PdAu2In [P4/mmm] by r2SCAN => ρλ perpendicular to the c-axis 9.455 10⁻¹⁶ Ω m², ρλ product along [001] 9.939 10⁻¹⁶ Ω m²
Sr-Ti-Pd-Al compound SrTiPd<sub>2</sub>Al [I-4m2] by PBEsol => ρλ perpendicular to the c-axis 11.67 10⁻¹⁶ Ω m², ρλ product along [001] 24.91 10⁻¹⁶ Ω m², Poisson's ratio from the Hill-averaged bulk and shear moduli 0.399
vanadium silver carbide V<sub>2</sub>Ag<sub>2</sub>C [R-3m] by PBEsol => ρλ perpendicular to the c-axis 10.58 10⁻¹⁶ Ω m², ρλ product along [001] 15.04 10⁻¹⁶ Ω m², Poisson's ratio from the Hill-averaged bulk and shear moduli 0.324, polycrystalline P-wave velocity 5.310 km/s, polycrystalline shear wave velocity 2.711 km/s, Debye temperature Θ<sub>D</sub> from the average sound velocity 383.1 K
barium aluminum platinum silicide BaAl<sub>2</sub>PtSi [I4mm] by PBEsol => ρλ perpendicular to the c-axis 12.80 10⁻¹⁶ Ω m², ρλ product along [001] 24.98 10⁻¹⁶ Ω m², Poisson's ratio from the Hill-averaged bulk and shear moduli 0.276, polycrystalline P-wave velocity 4.680 km/s, polycrystalline shear wave velocity 2.605 km/s, Debye temperature Θ<sub>D</sub> from the average sound velocity 315.4 K
Ta-Rh compound TaRh [P4/mmm] by SG4 => ρλ perpendicular to the c-axis 6.247 10⁻¹⁶ Ω m², ρλ product along [001] 6.057 10⁻¹⁶ Ω m²
Y-Zn-Ga compound YZnGa<sub>2</sub> [P4/mmm] by r2SCAN => ρλ perpendicular to the c-axis 15.24 10⁻¹⁶ Ω m², ρλ product along [001] 13.10 10⁻¹⁶ Ω m²
tantalum molybdenum carbide TaMoC<sub>2</sub> [R3m] by r2SCAN => ρλ perpendicular to the c-axis 12.96 10⁻¹⁶ Ω m², ρλ product along [001] 7.728 10⁻¹⁶ Ω m²
Pd2Ag2Al [I4/mmm] by PBEsol => ρλ perpendicular to the c-axis 13.30 10⁻¹⁶ Ω m², ρλ product along [001] 10.45 10⁻¹⁶ Ω m², Poisson's ratio from the Hill-averaged bulk and shear moduli 0.344, polycrystalline P-wave velocity 4.648 km/s, polycrystalline shear wave velocity 2.266 km/s, Debye temperature Θ<sub>D</sub> from the average sound velocity 306.4 K
Mg-Sc-Cu compound MgScCu [I4mm] by r2SCAN+rVV10 => ρλ perpendicular to the c-axis 10.31 10⁻¹⁶ Ω m², ρλ product along [001] 9.313 10⁻¹⁶ Ω m²
MgYCu2 [P4/mmm], on the lattice of MgScCu2 by r2SCAN => ρλ perpendicular to the c-axis 10.29 10⁻¹⁶ Ω m², ρλ product along [001] 8.595 10⁻¹⁶ Ω m²
SrPtGa2 [R-3m] by r2SCAN => ρλ perpendicular to the c-axis 9.058 10⁻¹⁶ Ω m², ρλ product along [001] 28.16 10⁻¹⁶ Ω m²
RuRh [I41/amd] by r2SCAN => ρλ perpendicular to the c-axis 3.889 10⁻¹⁶ Ω m², ρλ product along [001] 4.527 10⁻¹⁶ Ω m²
Pt [Fm-3m], +3% uniaxial strain along [111] by r2SCAN+rVV10 => ρλ perpendicular to the c-axis 3.495 10⁻¹⁶ Ω m², ρλ product along [001] 4.154 10⁻¹⁶ Ω m², strain energy E<sub>s</sub> 7.262 meV per atom, uniaxial stress (tension positive) 5.442 GPa
titanium aluminum silicide TiAl<sub>2</sub>Si [I4/mmm], in the ZrAl<sub>2</sub>Si lattice by PBEsol => ρλ perpendicular to the c-axis 15.19 10⁻¹⁶ Ω m², ρλ product along [001] 12.34 10⁻¹⁶ Ω m²
La2RhGa [P4/mmm] by r2SCAN => ρλ perpendicular to the c-axis 14.16 10⁻¹⁶ Ω m², ρλ product along [001] 10.10 10⁻¹⁶ Ω m²
Mo-Ag compound MoAg<sub>2</sub> [R-3m] by r2SCAN => ρλ perpendicular to the c-axis 6.104 10⁻¹⁶ Ω m², ρλ product along [001] 10.09 10⁻¹⁶ Ω m²
Y-Ni-Ga compound YNiGa<sub>2</sub> [R-3m] by r2SCAN => ρλ perpendicular to the c-axis 10.62 10⁻¹⁶ Ω m², ρλ product along [001] 30.41 10⁻¹⁶ Ω m²
TaZnGe2 [P4/mmm] by r2SCAN => ρλ perpendicular to the c-axis 7.738 10⁻¹⁶ Ω m², ρλ product along [001] 9.382 10⁻¹⁶ Ω m²
Ni-Cu-Al compound Ni<sub>2</sub>CuAl [P4/mmm] by r2SCAN => ρλ perpendicular to the c-axis 23.11 10⁻¹⁶ Ω m², ρλ product along [001] 12.56 10⁻¹⁶ Ω m²
L10 PtPd [P4/mmm] by PBEsol => ρλ perpendicular to the c-axis 3.905 10⁻¹⁶ Ω m², ρλ product along [001] 4.200 10⁻¹⁶ Ω m², E − E(CuPt-type) 6.15 meV per atom
Pt-Ag compound PtAg [P6<sub>3</sub>/mmc] by PBEsol => ρλ perpendicular to the c-axis 7.320 10⁻¹⁶ Ω m², ρλ product along [001] 14.15 10⁻¹⁶ Ω m²
lanthanum zirconium platinum germanide LaZrPt<sub>2</sub>Ge<sub>2</sub> [P-3m1] by PBEsol => ρλ perpendicular to the c-axis 23.91 10⁻¹⁶ Ω m², ρλ product along [001] 14.89 10⁻¹⁶ Ω m², Poisson's ratio from the Hill-averaged bulk and shear moduli 0.318, polycrystalline P-wave velocity 4.310 km/s, polycrystalline shear wave velocity 2.229 km/s, Debye temperature Θ<sub>D</sub> from the average sound velocity 275.4 K
YTaN2 [R-3m] by r2SCAN => ρλ perpendicular to the c-axis 9.294 10⁻¹⁶ Ω m², ρλ product along [001] 14.88 10⁻¹⁶ Ω m²
Ba-Ca compound BaCa [R-3m] by SOGGA11 => ρλ perpendicular to the c-axis 28.89 10⁻¹⁶ Ω m², ρλ product along [001] 44.59 10⁻¹⁶ Ω m²